Simulation summary

## substitutional hydrogen on an oxygen site, H_O, in amorphous indium gallium zinc oxide (In:Ga:Zn = 1:1:4)
HSE06 (relaxed in HSE06) results
remark: a learned potential made the glass; not checked against measurements
σ over sites of the H insertion energy per atom, from H2 gas into the vacancy, empty charge state 0, filled charge state +1, EF = CBM: 0.21 eV
σ over sites of the H insertion energy per atom, from H2 gas into the vacancy, empty charge state +2, filled charge state +1, EF = CBM: 0.24 eV

## O vacancy capturing one H in amorphous In-Ga-O (In:Ga = 2:1)
HISS results
remark: a learned potential made the glass; not checked against measurements
σ over sites of the H insertion energy per atom, from H2 gas into the vacancy, empty charge state 0, filled charge state +1, EF = CBM: 0.28 eV
σ over sites of the H insertion energy per atom, from H2 gas into the vacancy, empty charge state +2, filled charge state +1, EF = CBM: 0.61 eV